Computed values

When F on O's site next to La on Hf's site in monoclinic HfO2 (P21/c) (charge -1, spin 1/2, on the O site with 3 Hf at a mean 2.08 Å, about C1 symmetry, nucleus: Hf with 6 O at 2.07 to 2.28 Å and 1 F at 2.12 Å, with the most spin) is calculated with r2SCAN on HSE06 geometries (remark: hardly checked against measurements for such a metal; this charge is never the stable one; the orbital term is left out, and may be large; the isotropic part lacks core polarization), the isotropic ¹⁷⁷Hf hyperfine coupling a is -7.65 MHz and the axial ¹⁷⁷Hf hyperfine coupling b (A∥ = a + 2b) is 5.62 MHz.